Computed values

Calculations on Pb3Ge2Sn [P3m1] with DFT-r2SCAN yield an electronic density of states near the Fermi level (within about 0.4 eV) of 0.351 states/eV per atom.
Calculations on FeZr$_2$ [I4/mcm, tetragonal] with DFT-HSE06 yield an electronic density of states near the Fermi level (within about 0.4 eV) of 0.681 states/eV per atom and a highest Gamma-point phonon wavenumber of the calculated cell of 268.1 cm^-1.
Calculations on Ta3NbV2C6 [P3m1] with DFT (LDA) yield an electronic density of states near the Fermi level (within about 0.4 eV) of 0.402 states/eV per atom.
Calculations on SrNiSi3 [Fmm2] with DFT-r2SCAN yield an electronic density of states near the Fermi level (within about 0.4 eV) of 0.296 states/eV per atom and a highest Gamma-point phonon wavenumber of the calculated cell of 356.2 cm^-1.
With DFT-r2SCAN, we obtain for PdCu [R-3m] an electronic density of states near the Fermi level (within about 0.4 eV) of 1.002 states/eV per atom.
With DFT-r2SCAN, we obtain for LiCa2La3Co3Cu3 [C2] an electronic density of states near the Fermi level (within about 0.4 eV) of 0.668 states/eV per atom, a highest Gamma-point phonon wavenumber of the calculated cell of 304.2 cm^-1 and a mixing energy relative to CaLaCoCu and LiLaCoCu in the Amm2 structure of 9.528 meV/atom.
Calculations on ordered Ta$_{0.5}$Nb$_{0.5}$W$_5$ [P$\bar{1}$, triclinic] with DFT-r2SCAN yield an electronic density of states near the Fermi level (within about 0.4 eV) of 0.365 states/eV per atom, a highest Gamma-point phonon wavenumber of the calculated cell of 255.9 cm^-1 and a mixing energy relative to TaW$_5$ and NbW$_5$ in the C2/m structure of 0.056 meV/atom.
With DFT-HSE06, we obtain for Ti$_2$Si [I4/mcm, tetragonal] an electronic density of states near the Fermi level (within about 0.4 eV) of 0.369 states/eV per atom.
With WC, we obtain for ScLu$_2$S$_4$ [Cm, monoclinic] an electronic density of states near the Fermi level (within about 0.4 eV) of 0.275 states/eV per atom.
With DFT-PBEsol, we obtain for LaCaBa$_{10}$ [I4/mmm, tetragonal] ((100) plane strained biaxially by +1%) an electronic density of states near the Fermi level (within about 0.4 eV) of 1.527 states/eV per atom, a strain energy E$_s$ of 0.848 meV/atom and an average in-plane stress (σ$_{xx}$ + σ$_{yy}$)/2 (tensile > 0) of 0.243 GPa.
Calculations on Y$_5$LaCl$_6$ [Cm, monoclinic] with DFT (LDA) yield an electronic density of states near the Fermi level (within about 0.4 eV) of 1.033 states/eV per atom.
Calculations on Al$_6$AgCuNi$_4$ [C2/m, monoclinic] with DFT-PBEsol yield an electronic density of states near the Fermi level (within about 0.4 eV) of 0.291 states/eV per atom, a VRH shear modulus G of 63.24 GPa, a Hill Young's modulus E$_H$ of 167.0 GPa, a Voigt-Reuss-Hill Poisson ratio ν$_{VRH}$ of 0.320, a longitudinal wave velocity of the polycrystalline aggregate of 6.188 km s⁻¹ and a speed of sound (shear waves, polycrystal) of 3.182 km s⁻¹.
With r²SCAN+rVV10, we obtain for Ni$_2$PtPdGeSi [P4mm, tetragonal] an electronic density of states near the Fermi level (within about 0.4 eV) of 0.197 states/eV per atom and a mixing energy relative to Pt$_2$Ni$_2$GeSi and Pd$_2$Ni$_2$GeSi in the P4mm structure of -13.37 meV/atom.
Calculations on Ba2Mn4Pb3Ge [Amm2] with DFT-PBEsol (remark: not the ground state) yield an electronic density of states near the Fermi level (within about 0.4 eV) of 0.775 states/eV per atom, an electron spin polarization in an energy window around E$_F$ of -20.92 %, a VRH shear modulus G of 23.89 GPa, a Hill Young's modulus E$_H$ of 60.99 GPa, a highest Gamma-point phonon wavenumber of the calculated cell of 230.4 cm^-1 and a maximum atom-resolved spin moment of 3.539 μB.
Calculations on Sc4InGa [Amm2] with optB86b-vdW yield an electronic density of states near the Fermi level (within about 0.4 eV) of 1.204 states/eV per atom.
Calculations on LaCo2BSi [I4mm] with DFT-r2SCAN yield an electronic density of states near the Fermi level (within about 0.4 eV) of 0.519 states/eV per atom and a highest Gamma-point phonon wavenumber of the calculated cell of 590.3 cm^-1.
Calculations on NiCoTe$_2$O$_2$ [P4mm, tetragonal] with LDA+U yield an electronic density of states near the Fermi level (within about 0.4 eV) of 0.482 states/eV per atom, an electron spin polarization in an energy window around E$_F$ of 19.04 % and a maximum atom-resolved spin moment of 2.177 μB.
Calculations on RuO2 [Pa-3] with DFT-r2SCAN yield an electronic density of states near the Fermi level (within about 0.4 eV) of 0.509 states/eV per atom.
Calculations on GaFe$_3$Si$_2$ [P6/mmm, hexagonal] ((0001) plane strained biaxially by +0.8%) with AM05 yield an electronic density of states near the Fermi level (within about 0.4 eV) of 0.560 states/eV per atom and a maximum atom-resolved spin moment of 1.544 μB.
With DFT-r2SCAN, we obtain for In$_4$CaSb$_2$ [C2/m, monoclinic] an electronic density of states near the Fermi level (within about 0.4 eV) of 0.453 states/eV per atom and a highest Gamma-point phonon wavenumber of the calculated cell of 180.4 cm^-1.
With vdW-DF-C09, we obtain for YLaH$_4$ [P4/nmm, tetragonal] (superlattice, 2/2 stacking) an electronic density of states near the Fermi level (within about 0.4 eV) of 0.264 states/eV per atom.
Calculations on BiY$_6$O$_{12}$ [R$\bar{3}$, rhombohedral] with DFT (LDA) yield an electronic density of states near the Fermi level (within about 0.4 eV) of 0.550 states/eV per atom.
Calculations on PtFrCl$_5$F [Cm, monoclinic] with optB88-vdW yield an electronic density of states near the Fermi level (within about 0.4 eV) of 1.143 states/eV per atom.
Calculations on Au$_4$Si [I$\bar{4}$2m, tetragonal] with r²SCAN+D3(BJ) yield an electronic density of states near the Fermi level (within about 0.4 eV) of 0.128 states/eV per atom.
Calculations on Sn$_3$HfS$_6$Te$_2$ [P3m1, trigonal] with optPBE-vdW yield an electronic density of states near the Fermi level (within about 0.4 eV) of 0.237 states/eV per atom.
With rev-vdW-DF2, we obtain for SnNb$_4$Sc$_4$Ge$_3$ [I4mm, tetragonal] an electronic density of states near the Fermi level (within about 0.4 eV) of 0.789 states/eV per atom.
Calculations on Al$_6$NiCo$_3$Ti$_2$ [I4mm, tetragonal] with DFT-r2SCAN yield an electronic density of states near the Fermi level (within about 0.4 eV) of 0.578 states/eV per atom, a highest Gamma-point phonon wavenumber of the calculated cell of 389.9 cm^-1 and a mixing energy relative to TiNi$_2$Al$_3$ and TiCo$_2$Al$_3$ in the P4/mmm structure of 8.985 meV/atom.
Calculations on AlB2-type TaB$_2$ [P6/mmm, hexagonal] with DFT-HSE06 yield an electronic density of states near the Fermi level (within about 0.4 eV) of 0.288 states/eV per atom.
Calculations on Mo$_3$TiSe$_2$Te$_6$ [P3m1, trigonal] (+2% uniaxial deformation along [1$\bar{1}$00], cell otherwise fixed) with DFT-HSE06 yield an electronic density of states near the Fermi level (within about 0.4 eV) of 0.123 states/eV per atom.
With TASK, we obtain for In$_3$Nb$_2$HfTi$_6$ [Cmmm, orthorhombic] ((001) plane strained biaxially by -2.4%) an electronic density of states near the Fermi level (within about 0.4 eV) of 0.929 states/eV per atom.
With DFT-r2SCAN, we obtain for AuIn$_4$Sb$_4$As [Imm2, orthorhombic] an electronic density of states near the Fermi level (within about 0.4 eV) of 0.401 states/eV per atom, a highest Gamma-point phonon wavenumber of the calculated cell of 195.6 cm^-1 and a mixing energy relative to In$_4$AuSb$_5$ and In$_4$AuAs$_5$ in the Imm2 structure of 18.85 meV/atom.
With vdW-DF3-opt2, we obtain for Sc6N3S2O [C2/m] an electronic density of states near the Fermi level (within about 0.4 eV) of 0.303 states/eV per atom.